Calculations on the CH3C(C)CHC* + O* → CH2C(C)CHC* + OH* step on the (0001) surface of Ru with r2SCAN+rVV10//rev-vdW-DF2 (remark: the same calculation in rev-vdW-DF2 missed its lab check) yield an activation barrier from the separately adsorbed reactants of 1.53 eV.